{"compound": "tetragonal RuNiLiGe", "space_group": "P4_2/mmc", "method": "r2SCAN", "Fermi velocity (RMS average) [10⁵ m/s]": 5.83, "plasma frequency anisotropy ω_p,max/ω_p,min": 1.40}
{"compound": "tetragonal AlFeIr2", "space_group": "P4/mmm", "method": "r2SCAN", "Fermi velocity (RMS average) [10⁵ m/s]": 2.44}
{"compound": "orthorhombic IrCaGe2", "space_group": "Immm", "method": "r2SCAN", "Fermi velocity (RMS average) [10⁵ m/s]": 3.90, "plasma frequency anisotropy ω_p,max/ω_p,min": 2.70}
{"compound": "hexagonal In3Sc2Y3", "space_group": "P6_3/mcm", "method": "r2SCAN", "Fermi velocity (RMS average) [10⁵ m/s]": 1.78}
{"compound": "Ru2VGa", "space_group": "Cmcm", "method": "r2SCAN", "Fermi velocity (RMS average) [10⁵ m/s]": 2.18}
{"compound": "monoclinic Al2PaYC3", "space_group": "P2/m", "method": "r2SCAN", "Fermi velocity (RMS average) [10⁵ m/s]": 3.81}
{"compound": "Sc2Mo2C3", "space_group": "C2/m", "method": "r2SCAN", "Fermi velocity (RMS average) [10⁵ m/s]": 4.31}
{"compound": "antiperovskite Ca3GeN", "method": "r2SCAN", "Fermi velocity (RMS average) [10⁵ m/s]": 3.50}
{"compound": "V4Ga3Al9", "space_group": "Pmm2", "method": "r2SCAN", "Fermi velocity (RMS average) [10⁵ m/s]": 1.79}
{"compound": "orthorhombic MoThB4", "space_group": "Cmmm", "method": "r2SCAN", "Fermi velocity (RMS average) [10⁵ m/s]": 3.25}
{"compound": "orthorhombic IrBa2B", "space_group": "Cmce", "method": "r2SCAN", "Fermi velocity (RMS average) [10⁵ m/s]": 2.46}
{"compound": "AcIrB", "space_group": "Cmce", "method": "r2SCAN", "Fermi velocity (RMS average) [10⁵ m/s]": 3.33}
{"compound": "cubic Zn3Ir4Fe", "space_group": "Im-3m", "method": "r2SCAN", "Fermi velocity (RMS average) [10⁵ m/s]": 5.93}
{"compound": "epsilon-hafnium(II) hydride", "space_group": "I4/mmm", "method": "r2SCAN", "Fermi velocity (RMS average) [10⁵ m/s]": 6.01, "intermediate plasma frequency ω_p normalized to the smallest ω_p": 1.0}
{"compound": "tetragonal Sr5Ge3", "space_group": "I4/mcm", "method": "r2SCAN", "Fermi velocity (RMS average) [10⁵ m/s]": 2.44, "intermediate plasma frequency ω_p normalized to the smallest ω_p": 2.2}
{"compound": "orthorhombic MoScC2", "space_group": "Pmmn", "method": "r2SCAN", "Fermi velocity (RMS average) [10⁵ m/s]": 1.70}